r2SCAN+U+rVV10 gives CsNaFe2I8 (P-3) a CBM effective mass of 13.00 m_0. r2SCAN meta-GGA gives LiSrRhH6 (F-43m) a calculated minimum direct energy gap of 3.52 eV. r2SCAN meta-GGA predicts that Sr2Pt4Zn3In (P-4m2) has an imaginary part of the dielectric constant due to interband transitions at 0.5 eV of 50, an imaginary part of the dielectric constant due to interband transitions at 0.75 eV of 47, an imaginary part of the dielectric constant due to interband transitions at 1 eV of 40, an imaginary part of the dielectric constant due to interband transitions at 1.25 eV of 35, an imaginary part of the dielectric constant due to interband transitions at 1.5 eV of 25 and an imaginary part of the dielectric constant due to interband transitions at 2 eV of 16. r2SCAN + spin-orbit coupling predicts that C14H15FN2O2S (P-1) has a valence-band spin splitting of 0.00 meV, a valence-band spin-splitting coefficient α of 0.00 eV Å, a spin-orbit-induced spin splitting in the conduction band of 0.00 meV and a SOC-induced spin-splitting parameter α (conduction band) of 0.00 eV Å. r2SCAN meta-GGA predicts that V2Ni9As (P4/mmm) has a shear elastic modulus of 88.2 GPa, a Young modulus of 233 GPa, a lateral contraction ratio ν of 0.32, a density ρ of 8.84 g/cm3, a bulk modulus of elasticity of 218 GPa and a universal anisotropy index (5G_V/GR + KV/KR − 6) of 0.30. r2SCAN meta-GGA gives Ba3SrCa3 (P6/mmm) a spontaneous magnetization of 0.004 T and a Fermi-level spin polarization of -4 %. r2SCAN+U gives Tl2HgPuCl6 (R3) a Tl 6s orbital occupancy per atom of 2.0, a band center ε_6s − E_VBM of occupied Tl states of -3.15 eV, a Tl 6p orbital occupancy per atom of 0.7, a Hg 5d orbital occupancy per atom of 10, a band center ε_5d − E_VBM of occupied Hg states of -3.77 eV and a Pu 6d orbital occupancy per atom of 2.2. r2SCAN meta-GGA predicts that AcAsO (Cmcm) has an electric field gradient Vzz at O of -0.52 ×10²¹ V/m², a (Vxx − Vyy)/Vzz at the O site of 0.60, a magnitude of the O quadrupole coupling constant of 0.323 MHz and a max. NQR freq. (O) of 0.091 MHz. r2SCAN meta-GGA gives Ti3Pt3Zn2 (Immm) a compression modulus of 181 GPa. HSE06 hybrid DFT gives La2OS2 (Pnma) a calculated minimum direct energy gap of 3.08 eV and a calculated Eg (with SOC) of 3.07 eV. r2SCAN+rVV10 gives CsRbPbCl4 (I4mm) an enthalpy of formation of -1.91 eV/atom. r2SCAN meta-GGA predicts that Pt6CuAl5 (Immm) has a Drude plasma frequency of 5.43 eV, a Fermi-surface rms average of vF of 7.96 ×10⁵ m/s, a ρλ of 14.8 ×10⁻¹⁶ Ω m², a plasma frequency along the direction where it is lowest of 4.75 eV, a maximum plasma frequency of 6.24 eV and a ρλ product along the best axis of 11.5 ×10⁻¹⁶ Ω m².